Simulation summary

compound & case & theory & remark & result \\
\hline
Mn solute atom in the Σ9 (114)/[1-10] symmetric tilt GB of face-centred cubic Ir & 1.25 nm² per solute atom & RPBE & only its sign in r2SCAN was checked against measurements; the parted cell's thin grains changed as it relaxed & change in Griffith work of interfacial separation per solute atom (Rice-Wang, negative if embrittling), solute kept at the site where cleavage finds it 0.20 eV \\
Ge_2O≡Ge dangling bond near the Ge(001)/Al2O3 interface & 0.3 Å into the Ge from interface 2, the lower (001) face of Ge against Al2O3, total charge 0, reaction: Ge• + H2O → Ge-OH + H & LC-ωPBE & one path at one site in one model; the bonds that change differ from those named; the released atom ends up bonded, not free; not checked against measurements & relative energy of the final state (zero: separated neutral dangling bond and H2O gas molecule) 0.50 eV \\